Calculated properties

We ran transition-state theory on r2SCAN+rVV10 on the reaction Mo(PhEt)2 → C16H19Mo* + H* (by C-H scission; Mo(PhEt)2 = bis(ethylbenzene)molybdenum) at a full inhibitor layer of aniline (bound by aniline → C6H6N* + ½ H2; 2.7 per nm²), less one molecule per cell, on clean (110) facet of W (1.48 nm² cell, gas at 10 Pa) (remark: not checked against measurements; a structure isn't fully relaxed; with estimated vibrations) and found that its log10 of the reactive uptake coefficient at 250 °C is 0.0.
We ran transition-state theory on rev-vdW-DF2//r2SCAN+rVV10 on the reaction MoCl5 → MoCl4* + Cl* at a full inhibitor layer of (dimethylamino)trimethylsilane (bound by SiMe3(NMe2) → SiC3H9* + C2H6N*; 1.1 per nm²) on (2×1)-O/Mo(110) with 1/2 ML of O at 3-fold sites (1.82 nm² cell, gas at 10 Pa) (remark: not checked against measurements; an upper limit; the inhibitors move aside, over an unknown barrier; with estimated vibrations) and found that its log10 of the reactive uptake coefficient at 400 °C is 0.0.